bare cubic TaN(100), distorted, surface Ta atom (bonded to 5 N, and to O of the adsorbate; 0.6 Å below the adsorbate-free surface's top heavy atom; one of 2 alike) beside intact adsorbed acetic acid, coverage 0.65 per nm²; RPBE ΔSCF on r2SCAN+rVV10 geometries (remark: its lab check passed, but had no case like this; the thin slab distorts; the surface is metastable, as it has a lower form; the slab is probably too thin, so it may be 0.4 eV off; its calibration, in a metal, may not carry over; at best metastable, as a reacted form is lower); Ta 4f7/2 core-level binding energy relative to EF (calibrated against one experimental peak) 23.81 eV
low-cristobalite SiO2 (101) facet terminated by single silanols at 4.9/nm², Ta atom (in C10H29N4Ta; bonded to 4 N, and to O of the surface) of reacted Ta(NtBu)(NMe2)3 (turned into C10H29N4Ta (with H2 from the slab, on O)), adsorbate coverage of 0.61 per nm²; HSE06 ΔSCF on r2SCAN+rVV10 geometries (remark: its lab check passed, but had no case like this; its calibration, in a metal, may not carry over; other products may be lower; less sure for a transition metal in a compound); Ta 4f7/2 BE (vs. E_vac of the adsorbate-free surface, one-point calibration to experiment) 30.43 eV